Computed values

Q: What does r²SCAN give for cubic USi$_3$ (No. 221)?
A: The bulk modulus is 122 GPa.

Q: What does r²SCAN give for orthorhombic Ca$_3$Pd$_3$Al (No. 63)?
A: The bulk modulus is 61 GPa.

Task: estimate the r²SCAN result for monoclinic Cs$_6$Rb$_2$HfSnO$_8$ (No. 4).
Answer: bulk modulus 30 GPa

Task: estimate the r²SCAN result for Sc3Se4 (C2/m).
Answer: bulk modulus 59 GPa

Q: What does r²SCAN give for BaSr3Mn4O12 (R-3m)?
A: The bulk modulus is 188 GPa.

Task: estimate the r²SCAN result for monoclinic Hf$_2$Ti$_3$GeO$_{12}$ (No. 7).
Answer: bulk modulus 201 GPa

Task: estimate the r²SCAN result for Ga4AsP3 (P-43m).
Answer: bulk modulus 84 GPa

Q: What does r²SCAN give for cubic CsCu$_3$S$_3$ (No. 223)?
A: The bulk modulus is 70 GPa.